First-principles data

[r2SCAN+rVV10] orthorhombic C2CuF12Fe2GeO4 [Pmna]: bulk modulus = 58 GPa
[r²SCAN] tetragonal Cu2VZn [I4/mmm]: maximum magnetic moment on an individual atom = 1.56 μB, energy advantage of parallel spin alignment over the best alternative arrangement = -138 meV per magnetic atom
[r²SCAN] tetragonal GeScV [I4/mmm]: volume = 17.7 Å³ per atom
[r²SCAN] orthorhombic CoMn3Sc2 [Cmcm]: volume = 15.7 Å³ per atom
[r²SCAN] monoclinic BiGa5Ge2 [P21]: volume = 22.6 Å³ per atom
[r2SCAN+U] orthorhombic CoLiMn2O8Zn2 [P212121]: theoretical smallest direct gap = 2.27 eV
[r²SCAN] monoclinic MoO4Ta [P2/c]: theoretical bandgap = 1.41 eV
[r2SCAN+rVV10] trigonal CrGaMoTe4 [P3m1] (remark: the magnetic order is undecided): net spin moment = 0.45 μB per atom